{"formula": "CdS", "sg": "P6222", "xc": "HSE06+D3", "net magnetic moment [μB/atom]": 0.0}
{"formula": "Fe2SrOS2", "sg": "Pmmn", "xc": "r²SCAN", "formation energy [eV/atom]": -1.5}
{"formula": "Zr5Se4", "sg": "I4/m", "xc": "r²SCAN", "volume [Å³/atom]": 22}
{"formula": "wurtzite-derived MoZn3N4", "case": "temperature: 300, mass of: Mo, mass: 183.8", "xc": "Boltzmann equation in r2SCAN, with Mo's mass set to 183.8", "mean lattice thermal conductivity at 300 K by the Boltzmann equation in r2SCAN, with one element's mass changed [W/(m K)]": 35.42, "lattice thermal conductivity in its best direction at 300 K by the Boltzmann equation in r2SCAN, with one element's mass changed [W/(m K)]": 39.09, "lattice thermal conductivity in its worst direction at 300 K by the Boltzmann equation in r2SCAN, with one element's mass changed [W/(m K)]": 32.01, "ratio of the best direction's lattice thermal conductivity to the worst's at 300 K by the Boltzmann equation in r2SCAN, with one element's mass changed": 1.22, "mean lattice thermal conductivity with one isotope of each element at 300 K by the Boltzmann equation in r2SCAN, with one element's mass changed [W/(m K)]": 42.04, "mean width of the phonons, as a share of their frequency, at 300 K by the Boltzmann equation in r2SCAN, with one element's mass changed [%]": 0.56}
{"formula": "CrB-type NiB", "xc": "r²SCAN", "shear modulus [GPa]": 121, "Young's modulus [GPa]": 318}
{"formula": "Os2Si3", "sg": "Pbcn", "xc": "r²SCAN", "shear modulus [GPa]": 137, "Young's modulus [GPa]": 345}
{"formula": "pyrochlore Hf2La2O7(211)", "sg": "Fd-3m", "xc": "r2SCAN+rVV10", "surface energy [J/m2]": 2.1}
{"formula": "Be2MgTe3", "sg": "Cmc21", "xc": "HSE", "calculated least direct gap [eV]": 3.37, "calculated band gap with spin-orbit coupling [eV]": 2.87}
{"formula": "K2SrCdSb2", "sg": "Pmc21", "xc": "r²SCAN", "shear modulus [GPa]": 15, "Young's modulus [GPa]": 38}
{"formula": "NiCaAs2O7", "sg": "P21/c", "xc": "HSE", "free path beyond which half of the heat is carried at 300 K by the Boltzmann equation in HSE06 [nm]": 16.3, "share of the heat-carrying phonons' scattering that is by four-phonon collisions at 300 K by the Boltzmann equation in HSE06 [%]": 13.0}
{"formula": "RhInSr3O6", "sg": "R-3c", "xc": "BSE on r2SCAN", "linear dichroism of the O K edge [Mb]": 1.70, "depth of the O K edge's first peak under the conduction band by the Bethe-Salpeter equation [eV]": 1.5}
{"formula": "Y3CsO5", "sg": "Pnma", "xc": "HSE", "calculated least direct gap [eV]": 5.36, "calculated band gap with spin-orbit coupling [eV]": 5.35, "density [g/cm³]": 5.02, "energy above competing phases [meV/atom]": 11}
{"formula": "AcAs", "sg": "Fm-3m", "xc": "HSE", "calculated band gap [eV]": 0.4}
{"formula": "InBiTe", "sg": "Pnma", "xc": "r²SCAN", "bulk modulus [GPa]": 20}
{"formula": "Cu2CdSiS4", "sg": "I-42m", "observed": "Cu2CdSiS4 (orthorhombic, Pmn21): band gap = 2.45 eV; Cu2CdSiS4 (wurtz-stannite, Pmn21): band gap = 2.45 eV (300 K, indirect)", "xc": "HSE", "calculated least direct gap [eV]": 2.31, "calculated band gap with spin-orbit coupling [eV]": 2.29}
{"formula": "Mn7F16", "sg": "R-3", "xc": "r2SCAN+U", "net magnetic moment [μB/atom]": 0.0}